Calculated properties

FeB2 [P6_3/mmc, #194]
functional: r²SCAN
rigidity modulus: 190 GPa
modulus of elasticity: 460 GPa

ZrW2O8 [P2_1/m, #11]
functional: r2SCAN+rVV10
theoretical density: 7.10 g/cm3
formation energy with respect to competing phases: 110 meV per atom
cohesive energy: 6.77 eV per atom
expt.: ZrW2O8 (P213): density 5.08 g/cm³